First-principles data

Ag₂F₉K₃Zn in C2/m by r²SCAN => largest spin moment within a sphere 0.41 μB
AsHNa₂Sr in P4/mmm by r²SCAN shifted to the HSE06 gap => refractive index at 589 nm (across c) 3.40, refractive index at 589 nm (along c) 2.93
MnPtRhTa in Pmmm by r²SCAN => site moments (Ta) -0.47 μB, site moments (Mn) 3.38 μB, site moments (Rh) 0.16 μB, site moments (Pt) 0.07 μB
CaCu₄P₃ in P4/mmm by r²SCAN => unscreened plasma energy of free electrons 4.20 eV, least unscreened plasma energy over polarisations 4.11 eV, lowest plasmon 17.92 eV, sunlight absorbed by an opaque piece 56 %, daylight through a 10 nm film 43 %, width of hyperbolic range 0.00 eV
Pd₁₅SbSn₄ in P4/mmm by r²SCAN => electrons per atom (filled shells, Sb 5s) 1.6, band centre from the Fermi level (filled shells, Sb 5s) -10.13 eV, electrons per atom (filled shells, Sb 5p) 3.0, band centre from the Fermi level (filled shells, Sb 5p) -5.15 eV
C₈H₁₅Cl₃HgN₂ in Cc by HSE06 => calculated band gap 4.46 eV
F₈FeH₂Na₂ in C2/m by r²SCAN+U => mean Bader charge (Na) 0.92 e, mean Bader charge (Fe) 2.25 e, mean Bader charge (H) 0.75 e, mean Bader charge (F) -0.70 e
AgPt₅Zn₆ in Cmmm by r²SCAN => elastic constant (C11) 253 GPa, elastic constant (C12) 147 GPa, elastic constant (C13) 148 GPa, elastic constant (C22) 252 GPa, elastic constant (C23) 150 GPa, elastic constant (C33) 221 GPa
C₈H₄ClNO₂Te in P2₁/c by r²SCAN+rVV10 => volume 12.4 Å³ per atom
RbK4CuO2Se in P4/mmm by HSE06 => calculated band gap 2.61 eV
BeGa₄Ir₅ in P4/mmm by r²SCAN => electrons per atom (filled shells, Ir 5d) 8.1, band centre from the Fermi level (filled shells, Ir 5d) -3.54 eV, electrons per atom (filled shells, Ga 4s) 1.0, band centre from the Fermi level (filled shells, Ga 4s) -8.76 eV, electrons per atom (filled shells, Ga 4p) 2.1, band centre from the Fermi level (filled shells, Ga 4p) -5.58 eV
BGa₂Ir₂Sr₂ in C2/m by r²SCAN => elastic constant (C44) 31.3 GPa, elastic constant (C55) 38.1 GPa, elastic constant (C66) 43.8 GPa, elastic constant (C15) -18.5 GPa, elastic constant (C25) -1.8 GPa, elastic constant (C35) -0.1 GPa
ordered K₁.₅Na₀.₅CoCl₄ in P3̄m1 by r²SCAN+U+rVV10 shifted to the HSE06 gap => refractive index at long wavelengths 1.62, electronic permittivity 2.61, refractive index at 589 nm 1.64, birefringence at long wavelengths 0.033, birefringence at 589 nm 0.036, Abbe number 41
Ta2NbIr in Ama2 by r²SCAN => mean Bader charge (Ta) 0.76 e, mean Bader charge (Nb) 0.79 e, mean Bader charge (Ir) -2.31 e
AgCl₂F₂Rb₂ in I4/mmm by r²SCAN => nearest neighbours (Ag–F) 2.30 Å, nearest neighbours (Ag–Cl) 2.48 Å, nearest neighbours (Rb–F) 2.97 Å
AuPt₂S₄ in P2/m by r²SCAN => distance to the next valence band 0.36 eV